Formula	Case	Method	Remark	Transition level above valence band of Si0.75Ge0.25 (+1/0) [eV]	Transition level above valence band of Si0.75Ge0.25 (0/-1) [eV]
H-decorated V_O near the interface of SiO2 on Si0.75Ge0.25(110) strained to match Si	in the amorphous SiO2, 0.3 Å away from interface 1	TASK	one site in one model; the same calculation in HSE06 missed its lab check	0.18	0.53